| Crystal | Space group | Case | experiment | Theory | Formation enthalpy [eV/atom] |
|---|---|---|---|---|---|
| W2Si3 | No. 139 | - | - | DFT (r2SCAN) | -0.06 |
| HgZnSn2P4 | No. 82 | - | - | hybrid DFT (HSE06) | -0.14 |
| K24Ir8O33 | No. 42 | - | - | r²SCANh | -1.34 |
| Ru2Ta3O10 | P21/c | - | - | DFT (r2SCAN) | -2.40 |
| Bi3Ta4SbO16 | No. 13 | - | - | DFT (r2SCAN) | -2.42 |
| V2Mo2O11 | No. 59 | - | - | r²SCAN+rVV10 | -2.25 |
| KBeSb | No. 194 | - | - | hybrid DFT (HSE06) | -0.32 |
| CaYGa4 | No. 191 | - | - | DFT (r2SCAN) | -0.68 |
| GaAl4As3P2 | No. 36 | - | - | hybrid DFT (HSE06) | -0.61 |
| PbGaF7 | No. 4 | - | - | r²SCAN+rVV10 | -2.45 |
| Cs8Cr3TeO16 | No. 6 | - | - | r²SCAN+U | -1.98 |
| AgBiS2 | No. 227 | - | AgBiS2 (phase not stated): formation enthalpy -118.6 kJ/mol, or -0.3073 eV/atom (298 K, EMF) | r²SCAN+rVV10 | -0.33 |
| LiSr3PaN4 | No. 52 | - | - | DFT (r2SCAN) | -0.99 |
| Ag8Mn7HfF48 | P-1 | - | - | r²SCAN+U | -2.19 |
| KAc2SbTe2 | No. 164 | - | - | r²SCAN+rVV10 | -1.67 |
| Sr3Sb2O6 | No. 148 | - | - | DFT (r2SCAN) | -2.40 |
| Y3HfSn8 | No. 2 | - | - | DFT (r2SCAN) | -0.53 |
| Pt3In5 | No. 12 | - | - | DFT (r2SCAN) | -0.58 |
| Ti2SnN | No. 59 | - | - | DFT (r2SCAN) | -1.07 |
| W2TeS3 | No. 156 | - | - | DFT (r2SCAN) | -0.64 |
| ZnBeSiO4 | No. 148 | - | - | DFT (r2SCAN) | -2.61 |
| LiGeO2F | No. 11 | - | - | r²SCAN+rVV10 | -2.37 |
| Zn3AsTe2 | Imm2 | - | - | r²SCAN+rVV10 | -0.32 |
| MoPd | No. 129 | nonmagnetic calculation | - | DFT (r2SCAN) | -0.03 |
| RaSn2O5 | No. 15 | - | - | hybrid DFT (HSE06) | -1.95 |
| Ti4SnO10 | No. 2 | - | - | hybrid DFT (HSE06) | -2.86 |
| Sr2NiPdB2N2 | No. 115 | - | - | DFT-PBEsol | -0.86 |
| Co20B7 | No. 79 | - | - | DFT (r2SCAN) | -0.08 |
| Zn4Be6Ge3Si7N20 | No. 6 | - | - | hybrid DFT (HSE06) | -0.90 |
| NdMgSi2 | I41/amd | - | - | DFT (r2SCAN) | -0.58 |
| HfZr2S6 | No. 162 | - | - | r²SCAN+rVV10 | -1.81 |
| CrNb10VAsTe15 | No. 6 | - | - | DFT (r2SCAN) | -0.54 |